DFT results

compound  space group  system  theory  remark  result
an isolated pair of neutral Br and Cd atoms  -  lowest electronic state found, relative to the separate atoms  scalar-relativistic ωB97M-V  not checked against measurements  E_int at R = 0.3 Å 10116.1 eV; E_int at R = 0.35 Å 6841.2 eV; E_int at R = 0.4 Å 4853.5 eV; E_int at R = 0.45 Å 3423.6 eV; E_int at R = 0.5 Å 2455.6 eV; E_int at R = 0.6 Å 1374.6 eV
excess oxygen atom in a-W36Si14N50  -  in one cell, at the most stable site, with nearby atoms Si 1.60, Si 1.65, W 2.65 Å away  r2SCAN  a learned potential made the glass  frequency of the lowest of three localized O vibrations with the host held fixed 270 cm⁻¹; partial-Hessian vibrational frequency (only the O atom displaced, middle of three modes) 495 cm⁻¹; ν_max of the three O modes (host fixed) 965 cm⁻¹
clean Mo(110)  -  C atom (in C5O5W; bonded to O and W; one of 2 alike) of the adsorbed product of the step W(CO)6 → W(CO)5* + CO*, coverage 0.89 per nm²  RPBE ΔSCF on r2SCAN+rVV10 geometries  its lab check passed, but had no case like this; the product may have lower forms  C 1s binding energy (referenced to the Fermi level, calibrated to one measured line) 285.58 eV
pair of neutral Cd and La atoms in vacuum  -  lowest electronic state found, relative to the separate atoms  scalar-relativistic r2SCAN  not checked against measurements; r2SCAN's free La atom has a configuration that isn't the lowest in CCSD(T)  E_int at R = 1.8 Å 13.09 eV; E_int at R = 2 Å 6.406 eV; E_int at R = 2.2 Å 2.936 eV; E_int at R = 2.4 Å 1.114 eV; E_int at R = 2.6 Å 0.177 eV; E_int at R = 2.8 Å -0.271 eV
a-SiO2 slab with 4.1 surface OH per nm²  -  reaction [C2H3O2]* + CoCp2 → C5H5* + [C2H3O2]Co(C5H5) (CoCp2 = bis(cyclopentadienyl)cobalt) at a full inhibitor layer of acetic acid (bound by AcOH + OH* → C2H3O2* + H2O; 3.4 per nm²), 1.45 nm² cell  r2SCAN+rVV10  not checked against measurements; a higher saddle may lie on the way; from a constrained structure, not a true saddle; one patch of a glass that a learned potential made; the slab has a lower form  transition-state energy referenced to the reactants at infinite separation 0.94 eV; activation barrier relative to the adsorbed state 1.55 eV
dissociation of SiCl3CH3* into SiCl2CH3* and Cl* on the Si-terminated TiSi(210) surface (lattice parameters b < c < a)  -  -  harmonic transition-state theory on rev-vdW-DF2  this method missed its lab check on barriers  200 °C forward rate constant, log10(k/s⁻¹) 8.8; 300 °C forward rate constant, log10(k/s⁻¹) 9.4; 400 °C forward rate constant, log10(k/s⁻¹) 9.8; log10 kb (s⁻¹ per site, unit coverages) at 300 °C -3.0; log₁₀ of the surface reaction probability per collision from the gas phase at 300 °C -1.8
sapphire (Al2O3)  -  C-O pair (C_Al–O_i), in its lowest form at each charge  DD-r2SCAN  not checked against measurements  lowest principal value of the defect elastic dipole, q = -1, Fermi energy at the valence-band maximum (expansion positive) 8.3 eV; intermediate principal double-force moment of the defect (elastic dipole, positive = expansive), charge -1, Fermi level at the top of the valence band 29.2 eV; maximum principal elastic dipole, charge -1, EF − E_VBM = 0 (positive for expansion) 39.5 eV
a-In–Ga–Zn–O with cation ratio In:Ga:Zn = 1:1:4  -  Zn atom (bonded to 4 O; 2.58 Å from the defect) at interstitial H (charge +1; as a hydroxyl; nearest metals Ga at 2.4 Å, Zn at 2.6 Å, In at 2.6 Å, Ga at 3.1 Å and Ga at 3.5 Å)  HSE06 on r2SCAN geometries  such values missed their lab check; a learned potential made the glass  ⁶⁷Zn C_Q -22.9 MHz
a-In–Ga–Zn–O with cation ratio In:Ga:Zn = 2:3:1  -  O atom (bonded to 1 In and 2 Ga at 1.80 to 2.19 Å), defect-free, quenched sample 1  r2SCAN  such values missed their lab check; a learned potential made the glass  ¹⁷O quadrupole coupling C_Q (eQV_zz/h) 4.37 MHz; ηQ 0.53
cubic Y2O3  No. 206  N-for-O substitution (NO), charge 0, spin 1/2, about C1 symmetry, nucleus: Y with 5 O at 2.24 to 2.35 Å and 1 N at 2.32 Å, 2.32 Å from the atom with the most spin  PBEsol on HSE06 geometries  -  Voronoi spin population of the atom -0.004 electrons
gaseous MoCp2(OH)2⁺  -  doublet, cation of: bis(cyclopentadienyl)dihydroxomolybdenum  ωB97X-D3(BJ)  -  ∠O–Mo–O 87 °
fluorine substituting for oxygen in amorphous indium gallium zinc oxide (In:Ga:Zn = 5:1:6)  -  at an O site originally bonded to Zn at 1.90 Å, Zn at 1.93 Å, In at 2.09 Å, Fermi level at the conduction band minimum, against ½F2 and ½O2  r2SCAN  a learned potential made the glass; not checked against measurements; one site in one model; in a larger cell the conduction band may take its electrons; the ion has left its site, so it's more like an interstitial near a neutral vacancy; includes a lasting rearrangement of the glass  defect formation energy E^f[X^q] for q = -1 0.64 eV
V_O defect in a stack of a-HfO2 sandwiched between TaN(001) electrodes, with added O at an areal density of 4.8 nm⁻²  -  2.0 Å from the electrode's outer plane at interface 2, at a site bonded to 2 Hf + 1 Ta, 8.0×10¹³ per cm²  HSE06  one site in one model; the defect moves or rebonds away from this site  number of electrons the electrode gains from the defect, from Bader analysis 1.19
gas-phase reaction Sn(iPr)(NMe2)3 → SnH(iPr)(NMe2)2 + MeN=CH2  -  -  transition-state theory on CCSD(T)//PBE0-D3(BJ)  not checked against measurements  log10 k∞ (s⁻¹) at 200 °C -13.5; log10 k∞ (s⁻¹) at 300 °C -8.8; log10 k∞ (s⁻¹) at 400 °C -5.5
Si(100)-(2×1):H with H–Si–Si–H dimers  -  Hf atom (in HfI3; bonded to 3 I, and to Si of the surface) of the adsorbed product of the step Si-H* + HfI4 → Si-HfI3* + HI, coverage 0.85 per nm²  PBEsol ΔSCF on r2SCAN+rVV10 geometries  not checked against measurements; the product may have lower forms; less sure, as electrons probably drifted into a level that the hole pulls down; less sure for a transition metal in a compound  Hf 4f7/2 binding energy shift relative to Hf bonded to 4 I in gas-phase HfI4 -1.91 eV
SiO2/strained-Si0.5Ge0.5(001) (in-plane lattice constant of Si)  -  O atom (bonded to 2 Si at 1.57 to 1.75 Å with an angle of 136°; 2.3 Å from the defect's centre; 3.1 Å into the amorphous SiO2 from the interface) at interstitial H (charge -1; 4.5 Å into the amorphous SiO2 from the interface) in a stack  PBEsol ΔSCF on HSE06 geometries  atoms' shifts narrowly missed their lab check; one small model of the interface; the alloy is an ordered stand-in  EB(O 1s, with defect) − EB(O 1s, same atom without defect) -2.53 eV; initial-state contribution to the O 1s core-level shift relative to the same atom without the defect -2.22 eV; screening part of the defect-induced O 1s core-level shift (same atom, with vs. without the defect) -0.31 eV
gas-phase reaction HCl + Si(OSiH3)3 → H + SiCl(OSiH3)3  -  second reactant: a molecular model of an E′ centre, which is a threefold Si with an unpaired electron; surface modeled: silica  ωB97X-D3(BJ)  -  d(Si–Cl) of the new bond in the second product 2.06 Å; Si-Cl Mayer BO (bond formed, product 2) 1.12; Hirshfeld net atomic charge on the silicon atom at the site of reaction in the second product 0.57 e
MgO  Fm-3m  C on Mg's site, charge -2, 2 unpaired electrons, C relaxed off the site, like an interstitial beside a vacancy, no free-carrier scattering, 1e20 defects/cm³  HSE06 (partly with r2SCAN force constants) + T-matrix and Boltzmann transport  the same calculation in r2SCAN missed its lab check on dopants that give free carriers; leaves out scattering by the defect's spin or reorientation  mode-averaged phonon scattering rate at 2 THz due solely to defect-induced mass disorder 0.023 ns⁻¹; mode-averaged phonon scattering rate at 3 THz due solely to defect-induced mass disorder 0.12 ns⁻¹; mode-averaged phonon scattering rate at 4 THz due solely to defect-induced mass disorder 0.37 ns⁻¹; mode-averaged phonon scattering rate at 6 THz due solely to defect-induced mass disorder 2.0 ns⁻¹; mode-averaged phonon scattering rate at 8 THz due solely to defect-induced mass disorder 8.5 ns⁻¹; mode-averaged phonon scattering rate at 12 THz due solely to defect-induced mass disorder 14 ns⁻¹
nitrogen substituting for oxygen in amorphous indium gallium zinc oxide (In:Ga:Zn = 10:1:1)  -  at an O site originally bonded to In at 2.11 Å, In at 2.18 Å, In at 2.20 Å, In at 2.44 Å, Fermi level at the conduction band minimum, against ½N2 and ½O2  DD-PBE0  a learned potential made the glass; not checked against measurements, and a related check on crystals missed; a single hole may be bound too weakly; one site in one model  defect formation energy E^f[X^q] for q = 0 4.66 eV
rearranged form of fluorinated β-Ga2O3(010), with terminal F and bridging F, after replacing 2.9 O per nm² by 2 F each  -  reaction O(surface) + 2 HF(g) → 2 F(surface) + H2O(g), 1.37 nm² cell  rev-vdW-DF2//r2SCAN+rVV10  not checked against measurements; a rebuilt layer, which a real surface needn't reach  ΔEr averaged over coverage from 0 to this value -0.87 eV; interval-averaged reaction energy (coverage from 2.2/nm² to the current coverage) -1.11 eV
vacant O site in amorphous In–Ga oxide (In:Ga = 1:2)  -  180-atom sample no. 5, Fermi level at the conduction band minimum, against ½O2  DD-PBE0  a learned potential made the glass; not checked against measurements  formation energy at the most stable site in charge state +2 3.34 eV; formation energy at the most stable site in charge state 0 2.80 eV
CuAl2  No. 140  vacancy-mediated migration of Ag, on Al's site, paired with a vacancy of Al, rich limits set by the pure elements or spontaneous vacancies, ignoring other compounds  RPBE on r2SCAN geometries  the same calculation in r2SCAN missed its lab check; diffusion in real samples may be far faster  activation energy for diffusion including vacancy formation in the copper-rich limit 1.44 eV; activation energy for diffusion including vacancy formation in the aluminum-rich limit 1.66 eV
reaction Ni(acac)2(g) + SiH2Cl2(g) → NiSi(s) + 3 C2H2(g) + 4 CO(g) + 4 H2(g) + 2 HCl(g)  -  acac: acetylacetonate  ωB97M(2) with measured sublimation enthalpies and rev-vdW-DF2's formation energy of the solid  the same calculation in ωB97M-V missed its lab check  heat of reaction at 298 K (ΔH) 11.28 eV
amorphous Ga-Zn oxide (Ga:Zn = 2:1)  -  O atom (bonded to 2 Ga and 1 Zn; 3.00 Å from the defect) at an O vacancy (charge +2; the missing O was bonded to 2 Ga and 2 Zn; nearest metals Ga at 1.8 Å, Zn at 2.3 Å, Zn at 2.6 Å, Ga at 2.6 Å and Zn at 3.0 Å)  r2SCAN  such values missed their lab check; a learned potential made the glass; includes a lasting rearrangement of the glass  ¹⁷O quadrupole coupling C_Q (eQV_zz/h) 5.33 MHz; ηQ 0.10